DFT results

Compound, System, Method, Remark, Result
clean Si(001)-2×1, "reaction SiH2Cl2(g) → SiHCl2* + H* (dissociative adsorption) at facing atoms of two dimer rows (bare Si and bare Si), 2.36 nm² cell", rev-vdW-DF2//r²SCAN+rVV10, "r2SCAN+rVV10 missed its lab check on barriers; a state with two lone dangling bonds may have a lower, spin-polarized form", "activation barrier from the adsorbed state 0.07 eV; E_TS relative to separated reactants -0.29 eV; backward reaction barrier 1.49 eV; overall barrier height, largest energy difference between any state and a later, higher one 0.07 eV"
OH-covered SiO2 (101) surface (α-cristobalite model) with 4.9 (Si-O)3Si-OH groups per nm², "etch step (*NH)3SiF + HF(g) → (*NH)2SiF2 + *NH2 (HF breaking the Si-N back bond; NH in place of three of the site's O neighbours), 1.63 nm² cell", rev-vdW-DF2//r²SCAN+rVV10, r2SCAN+rVV10 missed its lab check on barriers, intrinsic activation energy (relative to the adsorbed reactant) 1.02 eV; transition state energy with respect to the separated reactants 0.40 eV; backward reaction barrier 0.79 eV
clean Si(001)-2x1, "reaction NH3(g) → NH2* + H* (dissociative adsorption) at the two atoms of one dimer (bare Ge and bare Ge), 2.36 nm² cell", RPBE//r²SCAN+rVV10, r2SCAN+rVV10 missed its lab check on barriers; the adsorbed state is at another site, activation barrier from the adsorbed state 1.73 eV